{"compound": "AlGaIn₂N₄", "space_group": "Pm, no. 6", "method": "PET-OMAD-S (machine-learned potential)", "polycrystalline shear wave velocity [km s⁻¹]": 3.508, "elastic Debye temperature θD [K]": 495.2}
{"compound": "PbAu₂P₂", "space_group": "Cmcm, no. 63", "method": "GGA-PBEsol", "electronic DOS in a window of about ±0.4 eV centered on the Fermi energy [states/eV per atom]": 0.313}
{"compound": "Ru2PSb", "space_group": "Pmn21", "system": "(010) surface, 6.5 Å film", "method": "GGA-PBE", "vacuum work function [eV]": 4.32}
{"compound": "AuAgK₄P₂", "space_group": "C2/m, no. 12", "method": "GGA-PBEsol", "polycrystalline shear wave velocity [km s⁻¹]": 1.777, "elastic Debye temperature θD [K]": 196.1}
{"compound": "NiFeB₂ (010) surface", "space_group": "Amm2, no. 38", "system": "d_slab = 4.3 Å", "method": "GGA-PBEsol", "electronic DOS in a window of about ±0.2 eV centered on the Fermi energy [states/eV per atom]": 0.762, "spin polarisation near the Fermi level [%]": -27.41, "maximum spin magnetic moment on a single atom [Bohr magnetons]": 1.879}
{"compound": "Ti₃PbO₈", "space_group": "Cmmm, no. 65", "system": "neutral Va(O) center (next to 1 Pb and 2 Ti), 24-atom cell, μi = μi(pure element)", "method": "r²SCAN", "formation energy [eV]": 1.70}
{"compound": "Fe₂BaPAs", "space_group": "I4mm, no. 107", "method": "DFT-LDA", "electronic DOS in a window of about ±0.2 eV centered on the Fermi energy [states/eV per atom]": 0.575}
{"compound": "zinc-blende GaAs", "space_group": "F-43m", "system": "(110) surface, 8.1 Å film", "method": "HSE06@PBE", "calculated minimum direct band gap [eV]": 1.699, "experimental value": "bulk GaAs (sphalerite, F-43m): band gap 1.43 eV (at Γ)"}
{"compound": "AgGaSeTe", "space_group": "P3m1", "system": "(11-20) surface, 3.8 Å film", "method": "GGA-PBEsol", "remark": "doubtful: the cells may differ in a second way, such as a distortion that only some of them made, so their differences needn't come from the stated change", "CBM depth below vacuum [eV]": 3.99}
{"compound": "rutile (TiO₂)", "system": "(100) surface plane, d_slab = 4.6 Å", "method": "GGA-PBEsol", "surface energy σ [J m⁻²]": 0.78, "experimental value": "TiO2 (rutile, P42/mnm): mean surface energy 2.2 J/m² (calorimetry)"}
{"compound": "Co₂GeSi (001) surface", "space_group": "P2₁, no. 4", "system": "d_slab = 9.0 Å", "method": "PW91", "calculated bandgap energy [eV]": 0.00}
{"compound": "Ti₂ZrN₃", "space_group": "P-3m1, no. 164", "method": "DFT-LDA", "electronic DOS in a window of about ±0.4 eV centered on the Fermi energy [states/eV per atom]": 0.389}
{"compound": "ZnMgO₂ (11-20) surface", "space_group": "P3m1, no. 156", "system": "d_slab = 8.2 Å", "method": "GGA-PBEsol", "CBM depth below vacuum [eV]": 3.65}
{"compound": "TiZrHfN₃", "space_group": "P3m1, no. 156", "system": "Bi(Zr) center, sublattice concentration 1/4", "method": "GGA-PBE", "energy of substitution [eV]": 7.42}
{"compound": "hcp Ni (0001) surface", "space_group": "P6₃/mmc, no. 194", "system": "d_slab = 10.2 Å", "method": "PET-OMat-S (machine-learned potential)", "surface energy σ [J m⁻²]": 1.95, "experimental value": "Ni (Fm-3m): mean surface energy 2.385 J/m² (high temperature, printed temperature unit doubtful)"}
{"compound": "Ga₂AlInO₆", "space_group": "R3, no. 146", "method": "r²SCAN", "E_f [eV per atom]": -2.28}
{"compound": "ZrO₂", "space_group": "P4₂/nmc, no. 137", "method": "HSE06@PBE", "calculated largest gap near EF [eV]": 6.060, "calculated energy gap between occupied and unoccupied states [eV]": 6.060, "experimental value": "band gap 5.8 eV (tetragonal)"}
{"compound": "CdLi₄P₂ (11-20) surface", "space_group": "R-3m, no. 166", "system": "d_slab = 10.9 Å", "method": "PBE+D3(BJ)", "IP [eV]": 4.25}
{"compound": "Bi₃Cu₄SbS₈", "space_group": "Pm, no. 6", "method": "DFT-LDA", "average electron effective mass [m₀]": 0.46}
{"compound": "Al₂In₂As₂SbP", "space_group": "Pm, no. 6", "system": "Si(As) center (site 2 of 2), 25% Si substitution", "method": "GGA-PBE", "unit-cell edge length a [Å]": 6.084, "unit-cell parameter b [Å]": 4.201, "cell length c [Å]": 8.470, "average bond length at the dopant site (4 nearest neighbors) [Å]": 2.563, "relative change in mean atomic volume [%]": -0.452}
{"compound": "AlGaInScS₆", "space_group": "R3, no. 146", "system": "Sn(Ga) center, sublattice concentration 1/4", "method": "GGA-PBE", "unit-cell edge length a [Å]": 6.392, "cell length c [Å]": 17.36, "average bond length at the dopant site (6 nearest neighbors) [Å]": 2.631, "relative change in mean atomic volume [%]": 1.782}
{"compound": "LiNbO3-type TaLiO₃", "system": "Hf(Ta) center, 12.5% Hf substitution", "method": "LAK", "cell spin magnetic moment [Bohr magnetons]": 1, "maximum spin magnetic moment on a single atom [Bohr magnetons]": 0.153}
{"compound": "alpha-quartz SiO2", "space_group": "P3121", "system": "(0001) surface, 9.1 Å film", "method": "HSEsol", "IP [eV]": 9.66, "experimental value": "SiO2 (amorphous): ionisation energy 9.4 eV"}
{"compound": "Mg₃SSe₂ (100) surface", "space_group": "I-4m2, no. 119", "system": "d_slab = 4.1 Å", "method": "HSE06@PBE", "calculated minimum direct band gap [eV]": 4.076}
{"compound": "NbTa₄C₅", "space_group": "R-3m, no. 166", "system": "Cl(C) center (site 2 of 3), sublattice concentration 1/20", "method": "MACE-MPA-0 (machine-learned potential)", "energy of substitution [eV]": 2.89}
{"compound": "Al₃GaIn₂P₃As₃ (010) surface", "space_group": "Cm, no. 8", "system": "d_slab = 6.1 Å", "method": "GGA-PBEsol", "IP [eV]": 5.23}
{"compound": "AlB2-type YB2", "space_group": "P6/mmm", "system": "neutral O interstitial, 24-atom cell", "method": "TPSS", "electronic DOS in a window of about ±0.4 eV centered on the Fermi energy [states/eV per atom]": 0.284}
{"compound": "YLiS₂", "space_group": "R-3m, no. 166", "system": "Ti(Y) center, 25% Ti substitution", "method": "HSE", "remark": "doubtful: the step to a band edge, which was taken from another method's bands, may not hold here", "calculated largest gap near EF [eV]": 1.512, "calculated energy gap between occupied and unoccupied states [eV]": 1.512}
{"compound": "SnS", "space_group": "Pnma", "system": "(010) surface, 4.0 Å film", "method": "PBE0@PBE", "IP [eV]": 5.91, "experimental value": "SnS (Pnma): ionisation energy 4.71 eV (single crystal, 300 K, XPS)"}
{"compound": "orthorhombic MgGeN₂ (100) surface", "space_group": "Pna2₁, no. 33", "system": "d_slab = 13.8 Å", "method": "GGA-PBEsol", "CBM depth below vacuum [eV]": 3.46}
{"compound": "HfScW2Mo2", "space_group": "Imm2", "method": "PET-MAD-S 1.6 (machine-learned potential)", "atomic volume [A^3/atom]": 18.2}
{"compound": "MgHgS2", "space_group": "P-4m2", "system": "neutral Mg interstitial, 32-atom cell, from the pure elements", "method": "PBE+D3(BJ)", "remark": "doubtful: it includes the strain energy of another functional's geometry", "formation energy [eV]": 0.02}